DFT results

Q: What does r2SCAN meta-GGA give for trigonal Ba2Pd4InGe [P-3m1]?
A: The interband ε2 (3 eV) is 5.6 and the interband ε2 (5 eV) is 4.4.

Q: What does r2SCAN meta-GGA give for tetragonal ordered ZrTe0.5Se0.5 [P4mm]?
A: The interband ε2 (3 eV) is 7.6 and the interband ε2 (5 eV) is 9.0.

Q: What does r2SCAN meta-GGA give for hexagonal EuAuP [P6_3/mmc]?
A: The interband ε2 (3 eV) is 12 and the interband ε2 (5 eV) is 8.1.

Q: What does r2SCAN+rVV10 give for monoclinic Ta2PdSe4S2 [C2/m]?
A: The interband ε2 (3 eV) is 10 and the interband ε2 (5 eV) is 11.

Task: estimate the r2SCAN meta-GGA result for trigonal SrSn2Ge2 [P-3m1].
Answer: interband ε2 (0.5 eV) 0.39, interband ε2 (0.75 eV) 2.5, interband ε2 (1 eV) 10, interband ε2 (1.25 eV) 19, interband ε2 (1.5 eV) 25 and interband ε2 (2 eV) 29

Task: estimate the r2SCAN meta-GGA result for tetragonal Ni7AlAs2 [I4/mmm].
Answer: interband ε2 (3 eV) 9.4 and interband ε2 (5 eV) 6.2

Task: estimate the r2SCAN meta-GGA result for monoclinic Zr3Cu2Si4 [C2/m].
Answer: interband ε2 (0.5 eV) 71, interband ε2 (0.75 eV) 47, interband ε2 (1 eV) 37, interband ε2 (1.25 eV) 28, interband ε2 (1.5 eV) 23 and interband ε2 (2 eV) 21

Task: estimate the r2SCAN meta-GGA result for MgZrAu4 [Cmmm].
Answer: interband ε2 (0.5 eV) 36, interband ε2 (0.75 eV) 24, interband ε2 (1 eV) 12, interband ε2 (1.25 eV) 12, interband ε2 (1.5 eV) 13 and interband ε2 (2 eV) 16

Task: estimate the r2SCAN meta-GGA result for YNi5Sb3 [Cmcm].
Answer: interband ε2 (3 eV) 12 and interband ε2 (5 eV) 8.3

Q: What does r2SCAN meta-GGA give for Sc2PdIn8 [P4/mmm]?
A: The interband ε2 (3 eV) is 16 and the interband ε2 (5 eV) is 5.6.

Task: estimate the r2SCAN meta-GGA result for hexagonal TmV6Sn6 [P6/mmm].
Answer: interband ε2 (0.5 eV) 77, interband ε2 (0.75 eV) 43, interband ε2 (1 eV) 40, interband ε2 (1.25 eV) 29, interband ε2 (1.5 eV) 22 and interband ε2 (2 eV) 16

Q: What does r2SCAN meta-GGA give for cubic CaYMgAl [F-43m]?
A: The interband ε2 (0.5 eV) is 34, the interband ε2 (0.75 eV) is 75, the interband ε2 (1 eV) is 24, the interband ε2 (1.25 eV) is 20, the interband ε2 (1.5 eV) is 19 and the interband ε2 (2 eV) is 19.

Task: estimate the r2SCAN meta-GGA result for Sc2MnGe2 [P4/mbm].
Answer: interband ε2 (0.5 eV) 45, interband ε2 (0.75 eV) 31, interband ε2 (1 eV) 24, interband ε2 (1.25 eV) 23, interband ε2 (1.5 eV) 16 and interband ε2 (2 eV) 12

Task: estimate the r2SCAN meta-GGA result for hexagonal LaHf5 [P-62m].
Answer: interband ε2 (0.5 eV) 69, interband ε2 (0.75 eV) 63, interband ε2 (1 eV) 61, interband ε2 (1.25 eV) 42, interband ε2 (1.5 eV) 33 and interband ε2 (2 eV) 26

Q: What does r2SCAN meta-GGA give for DyPt2Ge2 [P4/nmm]?
A: The interband ε2 (0.5 eV) is 48, the interband ε2 (0.75 eV) is 32, the interband ε2 (1 eV) is 27, the interband ε2 (1.25 eV) is 21, the interband ε2 (1.5 eV) is 18 and the interband ε2 (2 eV) is 13.

Task: estimate the r2SCAN meta-GGA result for AgZnIn3 [P21/m].
Answer: interband ε2 (0.5 eV) 171, interband ε2 (0.75 eV) 95, interband ε2 (1 eV) 63, interband ε2 (1.25 eV) 47, interband ε2 (1.5 eV) 34 and interband ε2 (2 eV) 18

Task: estimate the r2SCAN meta-GGA result for monoclinic Sc5CCl8 [C2/m].
Answer: interband ε2 (3 eV) 1.8 and interband ε2 (5 eV) 2.5

Task: estimate the r2SCAN meta-GGA result for cubic Ba3Ni4Ga4 [I-43m].
Answer: interband ε2 (0.5 eV) 52, interband ε2 (0.75 eV) 49, interband ε2 (1 eV) 23, interband ε2 (1.25 eV) 23, interband ε2 (1.5 eV) 25 and interband ε2 (2 eV) 19

Task: estimate the r2SCAN meta-GGA result for orthorhombic BaAg5In7 [Imm2].
Answer: interband ε2 (0.5 eV) 111, interband ε2 (0.75 eV) 81, interband ε2 (1 eV) 64, interband ε2 (1.25 eV) 52, interband ε2 (1.5 eV) 41 and interband ε2 (2 eV) 22

Task: estimate the r2SCAN meta-GGA result for trigonal LaMg2P2 [P-3m1].
Answer: interband ε2 (3 eV) 7.5 and interband ε2 (5 eV) 13

Q: What does r2SCAN meta-GGA give for Sc5S7 [C2/m]?
A: The interband ε2 (3 eV) is 5.3 and the interband ε2 (5 eV) is 9.4.

Q: What does r2SCAN meta-GGA give for tetragonal Sc2Ni5GaB2 [P4/mbm]?
A: The interband ε2 (0.5 eV) is 84, the interband ε2 (0.75 eV) is 36, the interband ε2 (1 eV) is 23, the interband ε2 (1.25 eV) is 15, the interband ε2 (1.5 eV) is 16 and the interband ε2 (2 eV) is 13.

Q: What does r2SCAN meta-GGA give for tetragonal Nb5GaSb2 [I4/mcm]?
A: The interband ε2 (3 eV) is 15 and the interband ε2 (5 eV) is 10.

Q: What does r2SCAN meta-GGA give for monoclinic Hf6As2S [C2/m]?
A: The interband ε2 (3 eV) is 14 and the interband ε2 (5 eV) is 9.2.